transition-state theory on ωB97M-V//r2SCAN+rVV10 run on H-saturated Si(100)-(2×1) dimer surface, one H per dimer atom, reaction Si-H* + HfBr4 → Si-HfBr3* + HBr (ligand exchange on a hydrogen-ended surface), 1.18 nm² cell (remark: not checked against measurements; the products lie above the transition state) finished: log10 of the surface reaction rate constant in s⁻¹, starting from the adsorbed state, at 300 °C = -2.2, log10 of the surface reaction rate constant in s⁻¹, starting from the adsorbed state, at 400 °C = 0.2
PBEsol ΔSCF on r2SCAN+rVV10 geometries run on bare RuAl(110), surface Ru atom (bonded to H, 6 Al and 4 Ru, and to C of the adsorbate; 0.1 Å above the adsorbate-free surface's top heavy atom; one of 2 alike) beside reacted GaMe3 (split into CH3Ga (on Ru), CH3 (on Ru) and CH3 (on Al and Ru)), coverage 1.00 per nm² (remark: its lab check passed, but had no case like this; other products may be lower) finished: ΔEB(Ru 3d5/2) relative to the substrate line = 0.10 eV